{"compound": "PdPtCuGa", "space_group": "F-43m", "method": "r2SCAN", "reflectivity at 450 nm [%]": 46, "reflectivity at 550 nm [%]": 55, "reflectivity at 633 nm [%]": 59, "reflectivity at 650 nm [%]": 60}
{"compound": "Na2AsS2", "space_group": "C2/m", "method": "r2SCAN", "reflectivity at 450 nm [%]": 15, "reflectivity at 550 nm [%]": 27, "reflectivity at 633 nm [%]": 39, "reflectivity at 650 nm [%]": 39}
{"compound": "Ta2Au", "space_group": "Fmmm", "method": "r2SCAN", "reflectivity at 450 nm [%]": 51, "reflectivity at 550 nm [%]": 55, "reflectivity at 633 nm [%]": 58, "reflectivity at 650 nm [%]": 59}
{"compound": "rhombohedral SrCa₂Ag₉ intermetallic", "space_group": "R3̄m", "method": "r2SCAN", "reflectivity at 450 nm [%]": 74, "reflectivity at 550 nm [%]": 82, "reflectivity at 633 nm [%]": 85, "reflectivity at 650 nm [%]": 85}